Simulation summary

| formula | space group | case | theory | result |
|---|---|---|---|---|
| tetragonal ordered Ta1.5Nb0.5Mo | P4/mmm | (110)-oriented surface, 9.1 Å film | r2SCAN | electron work function 4.6 eV |
| trigonal RbLiPbCl6 | P312 | - | PBEsol | static dielectric constant 7 |